* CaI2 (calcium iodide) (R-3m, rhombohedral): HSE06+BSE binding energy of the lowest zero-momentum exciton 0.712 eV, photon energy of the first optically allowed exciton resonance 4.501 eV, refractive index n at 589 nm with electron-hole interaction 2.165; vs observed: CaI2 (P-3m1): refractive index 1.8 (at 410 nm)
* SrPdZnAl2 (I4mm, tetragonal): HSEsol second-order elastic constant C33 105.4 GPa, second-order elastic constant C44 39.42 GPa, VRH Poisson's ratio 0.299, polycrystalline longitudinal sound velocity 4.659 km s⁻¹, transverse elastic wave velocity in the polycrystal 2.494 km s⁻¹, ΘD (elastic) 304.8 K